First-principles data

compound & space group & case & functional & remark & workfunction [eV] \\
\hline
Cs2RbNbOF5 & I4mm & (100) surface, 13.3 Å film & GGA-PBEsol & - & 2.0 \\
ScSbTe(010) surface & Pnma & slab thickness = 4.0 Å & optB88-vdW & - & 4.5 \\
Ti$_3$Ir$_2$Pt(101) surface & P4/mmm & slab thickness = 11.1 Å & GGA-PBEsol & - & 4.3 \\
La$_6$RhSn$_2$(10-10) surface & P-62m & slab thickness = 22.0 Å & SOGGA & - & 2.5 \\
YGe(001) surface & I4$_1$/amd & slab thickness = 21.3 Å & r2SCAN+rVV10 & - & 2.8 \\
Sr$_2$AlO$_4$(100) surface & I4/mmm & slab thickness = 9.4 Å & BLYP & - & 4.4 \\
Au$_2$SnBi(100) surface & Pmmn & slab thickness = 6.6 Å & r2SCAN+SOC & - & 4.5 \\
ZrTaSi(100) surface & P4/nmm & slab thickness = 7.6 Å & LDA & - & 4.2 \\
BaPtZnIn & R3m & (11-20) surface, 6.7 Å film & GGA-PBEsol & - & 2.9 \\
PtTa$_2$S$_4$Se$_2$ & - & two-dimensional (2D) nanosheet & GAM & - & 5.1 \\
Pd$_6$CuGa$_5$(001) surface & P2/m & slab thickness = 18.4 Å & GGA-PBEsol & - & 4.8 \\
TaWS$_3$Se & Cm & two-dimensional (2D) nanosheet, 1L & rVV10 & doubtful & 5.9 \\
Ni$_8$Sn$_2$Sb(001) surface & Immm & slab thickness = 5.5 Å & LDA & - & 4.8 \\
YScPd2Ga2 & P-3m1 & (11-20) surface, 4.4 Å film & r²SCAN & - & 4.2 \\
Zr$_2$Zn$_2$GaAl & - & thin film exposing the (11-20) face, roughly 8 Å in thickness, outermost Al sites occupied by Sn & MS0 & - & 4.5 \\
CoAuCu4Sn6 & C2/m & (100) surface, 18.7 Å film & SG4 & - & 4.4 \\